Computed values

o-hafnium dioxide (space group #29), defect pair of carbon substituting for oxygen and magnesium substituting for hafnium, in its lowest form at each charge by DD-r²SCAN (remark: not checked against measurements) → transition level above valence band (+2/+1) 3.85 eV, pressure coefficient of the transition level's height above the valence band (+2/+1) -15 meV/GPa, pressure coefficient of the transition level's depth below the conduction band (+2/+1) 27 meV/GPa
Hf adatom on a freestanding InSe monolayer by dielectric-dependent range-separated hybrid r²SCAN (remark: such values missed their lab check) → transition level above valence band (+2/+1) 0.94 eV, transition level below conduction band (+2/+1) 2.24 eV, transition level relative to the vacuum level (+2/+1) -6.01 eV
dysprosium(III) oxide (Dy₂O₃) (space group #206), hydrogen substituting for oxygen by HSE06 (remark: the host's gap may be too narrow; this method missed its lab check; 4f levels left out) → transition level above valence band (+1/-1) 4.83 eV, transition level below conduction band (+1/-1) 0.65 eV
zinc-blende SiGe (space group F-43m), B on Ge's site next to a vacancy of Si, an ordered alloy, in its lowest form at each charge by HSE06 (remark: the spin is unsure; not checked against measurements) → transition level above valence band (0/-1) 0.44 eV, pressure coefficient of the transition level's height above the valence band (0/-1) -2 meV/GPa, pressure coefficient of the transition level's depth below the conduction band (0/-1) -16 meV/GPa
Ru_W point defect in suspended monolayer 2H-WS₂ by r²SCAN+rVV10+SOC (remark: such values missed their lab check) → transition level above valence band (0/-1) 1.71 eV, transition level below conduction band (0/-1) 0.01 eV, transition level relative to the vacuum level (0/-1) -4.02 eV
O interstitial in 3:1:1 (In:Ga:Zn) amorphous In-Ga-Zn oxide, at a site where it rests at charge 0 as a peroxide ion, with O bonded to Ga at 2.08 Å, In at 2.11 Å, and O bonded to In at 2.18 Å, In at 2.24 Å, In at 2.43 Å by HSE06 (remark: a learned potential made the glass; not checked against measurements, and a related check on crystals missed; one site in one model) → transition level above valence band (0/-2) 1.39 eV
alpha-Si3N4 (space group P31c), B on N's site, on the 2a site with 3 Si neighbours at a mean 1.73 Å by HSE06 (remark: the host's gap may be too narrow) → transition level above valence band (+1/0) 0.53 eV, transition level below conduction band (+1/0) 5.61 eV, transition level above valence band (0/-1) 4.02 eV, transition level below conduction band (0/-1) 2.11 eV, transition level above valence band (-1/-2) 4.84 eV, transition level below conduction band (-1/-2) 1.29 eV
interstitial Ni in a-SiCN:H with 39 at.% H, mean over cells' lowest sites by r²SCAN+rVV10 on r²SCAN geometries (remark: not checked against measurements; the glass is a bond-switching model; charge or spin leaves the guest in some cells; inside a band) → transition level above valence band (+3/+2) -1.09 eV
4H-silicon carbide (space group #186), defect pair of phosphorus substituting for carbon and a nitrogen interstitial defect, in its lowest form at each charge by r²SCAN (remark: the pair may not be bound; its two charges lie on unlike sites or axes; not checked against measurements) → transition level above valence band (+2/0) 0.47 eV, pressure coefficient of the transition level's height above the valence band (+2/0) 10 meV/GPa, pressure coefficient of the transition level's depth below the conduction band (+2/0) -8 meV/GPa
O interstitial in 1:4:1 (In:Ga:Zn) amorphous In-Ga-Zn oxide, at a site where it rests at charge 0 as a peroxide ion, with O bonded to Ga at 2.03 Å, Ga at 2.10 Å, and O bonded to Zn at 2.03 Å, In at 2.17 Å, In at 2.25 Å by HSE06 (remark: a learned potential made the glass; not checked against measurements, and a related check on crystals missed; one site in one model) → transition level above valence band (0/-2) 1.51 eV
ordered Hf₀.₅Zr₀.₅O₂ (space group #7), defect pair of aluminum substituting for zirconium and carbon substituting for oxygen, an ordered alloy, in its lowest form at each charge by r²SCAN (remark: not checked against measurements) → transition level above valence band (+3/0) 2.52 eV, pressure coefficient of the transition level's height above the valence band (+3/0) 1 meV/GPa, pressure coefficient of the transition level's depth below the conduction band (+3/0) 12 meV/GPa
ordered Sc₀.₁₂₅Al₀.₈₇₅N (space group #8), ruthenium interstitial defect, an ordered alloy by HSE06 (remark: a lower state may be missing; less sure for a partly filled d or f shell; a charge may not be stable; the host's gap may be too narrow; this method missed its lab check) → transition level above valence band (+1/0) 3.58 eV, transition level below conduction band (+1/0) 1.80 eV